Computed values

The reaction Si3H8 → SiH(SiH3)2* + H* (opening one of the surface's Si-Ge bonds) on Si0.5Ge0.5(100)-(2×1):H (1 H per dimer atom) (1.22 nm² supercell) was studied in HSE06-D3(BJ)//r2SCAN+rVV10 (remark: r2SCAN+rVV10 missed its lab check on barriers; one random arrangement of the alloy), where its activation barrier (from the adsorbed state) equals 2.10 eV and its transition-state energy (relative to the separated reactants) equals 1.41 eV.